Calculated properties

At the r²SCAN+rVV10 shifted to the HSE06 gap level, Cs2InLiP2 (space group Ibam) shows a RI (long-wavelength limit) of 2.58, an electronic part of the relative permittivity (ε_el) of 6.67, a refractive index at 589 nm of 2.93, an optical anisotropy Δn in the long-wavelength limit of 0.153, a birefringence at 589 nm of 0.301 and an energy at which direct absorption first reaches 1 per micrometre of 2.20 eV.